Compound	Symmetry	Case	Functional	Remark	Result	expt.
Ca2SbBr	P-6m2	(11-20) facet, d_slab = 5.3 Å	DFT-PBEsol	-	surface energy 0.31 J m⁻²	-
NbSeTe	P-3m1	two-dimensional crystal, 1-layer	rev-vdW-DF2	doubtful: it includes the strain energy of another functional's geometry	formation energy per atom -0.56 eV atom⁻¹	-
In4Te2SeS	-	two-dimensional crystal	PET-OMAD-S (machine-learned potential)	-	average in-plane Young's modulus Y2D 40.76 N/m	-
Sb2SSeTe	R3m	-	PET-MAD-S 1.6+D3(BJ) (machine-learned potential)	-	V/N 27.8 A^3/atom	-
α-quartz beryllium difluoride	-	(0001) facet, d_slab = 10.4 Å	DFT-PBEsol	-	E_vac − E_CBM 2.66 eV	-
Li-Mg-Zr compound LiMg14Zr	Amm2	neutral magnesium vacancy (V(Mg)) (site 2 of 7), supercell size: 32 atoms	rev-vdW-DF2	-	average DOS within approximately ±0.4 eV of the Fermi level 0.501 states/eV per atom	-
Ga2Al3As3Sb2	P1	neutral aluminum on the antimony site (Al(Sb)) (next to 3 Al and 1 Ga), supercell size: 30 atoms	DFT-PBEsol	-	average outward movement of the atoms coordinating the defect site -0.096 angstrom; largest atomic shift in the host crystal 0.145 angstrom	-
Co-Rh-Ag-Cu compound CoRh3Ag2Cu2	P1	-	DFT-PBEsol	-	density 10.91 g/cc; mean nearest-neighbor separation 2.541 angstrom; cell parameter a 4.596 angstrom; lattice constant b 5.370 angstrom; cell length c 5.385 angstrom; mean interatomic distance between cobalt and its 12 nearest neighbouring atoms 2.658 angstrom	-
Cd4S3Se	Cm	(010) surface, 10.6 Å film	PBE+D3	-	calculated Eg (direct) 1.813 eV	-
hafnium phosphide (Hf3P2)	Pnma	-	DFT-r2SCAN	-	average DOS within approximately ±0.4 eV of the Fermi level 0.407 states/eV per atom	-
Li	Im-3m	-	PBE+D3(BJ)	-	Poisson's ratio from the Hill-averaged bulk and shear moduli 0.372	Poisson's ratio = 0.36 (bcc, 298 K)
niobium tungsten telluride (NbWTe4)	-	substitutional antimony impurity at the tellurium site (Sb(Te)) (next to 1 Nb and 2 W) in a sheet, biaxial ε∥ = +3%, doping level 1 in 24	DFT (LDA)	-	E_vac − EF 5.24 eV	-
germanium monotelluride	-	(100)-oriented film, thickness of about 12 Å, with substitution of the outermost Ge by Sn	DFT (LDA)	-	mean nearest-neighbor separation 2.877 angstrom; thickness between the outermost atoms 8.954 angstrom; first-neighbor distance from a substitutional site to the film's host atoms 2.904 angstrom	-
indium zinc sulfide	P6_3mc	substitutional copper impurity at the zinc site (Cu(Zn)), 1-in-6 replacement	PET-OMat-S (machine-learned potential)	doubtful: it includes the strain energy of another functional's geometry	ΔE_sub 1.73 eV	-
ilmenite magnesium metastannate	-	(11-20) facet, d_slab = 5.3 Å	DFT-PBE	-	E_vac − E_CBM 4.86 eV	-
Sc2TiSiO7	Cm	-	DFT (LDA)	-	formation energy per atom -3.60 eV atom⁻¹	-
defect chalcopyrite cadmium gallium telluride	I-4	-	DFT-PBEsol	-	cell parameter a 6.104 angstrom; cell length c 11.79 angstrom	a = 6.093, c = 11.81 Å (thiogallate)
tungsten dioxydifluoride	-	neutral oxygen vacancy (V(O)) in a sheet, supercell size: 20 atoms	DFT-PBEsol	doubtful: the moment doesn't fit the electron count, so bands are partly filled on this k-mesh	M_tot per cell 1.108 μ_B; maximum site-projected spin moment 0.567 μ_B	-
hafnium zirconium niobium nitride (HfZr3NbN5)	Cm	-	DFT-PBEsol	-	cell parameter a 10.60 angstrom; lattice constant b 3.184 angstrom; cell length c 7.801 angstrom	-
α-PtO2	P-3m1	sheet, 1 layer	r2SCAN+D3(BJ)	-	E_vac − E_CBM 5.30 eV	-
stannite CZGS	I-42m	neutral copper vacancy (V(Cu)), 32-atom host supercell, chemical potentials taken from the elemental phases	optB88-vdW	doubtful: it includes the strain energy of another functional's geometry	E_form 0.56 eV	-
orthorhombic platinum monogermanide	-	substitutional gallium impurity at the germanium site (Ga(Ge)), 1-in-16 replacement	DFT-PBEsol	-	cell parameter a 5.727 angstrom; lattice constant b 3.696 angstrom; cell length c 6.095 angstrom; mean dopant-site bond length (CN = 6) 2.593 angstrom; volumetric strain based on volume per atom -0.331 %	-
indium gallium arsenide (In3GaAs4)	Cm	(010) facet, d_slab = 10.6 Å	DFT-PBEsol	-	mean nearest-neighbor separation 2.535 angstrom; distance between the top and bottom atomic planes of the slab 9.120 angstrom; shortest interatomic distance 2.429 angstrom	-
platinum digermanide	Pnnm	(010) facet, d_slab = 9.3 Å	DFT-PBEsol	-	average DOS within approximately ±0.2 eV of the Fermi level 0.597 states/eV per atom	-